Computed values

- V<sub>4</sub>Mo<sub>3</sub>Al (space group Im-3m, no. 229), elements: metals: r²SCAN energy of the cheapest swap of two unlike atoms 0.25 eV
- MgHg<sub>2</sub>Te<sub>3</sub> (space group Cc, no. 9): r²SCAN energy of the cheapest swap of two unlike atoms -0.03 eV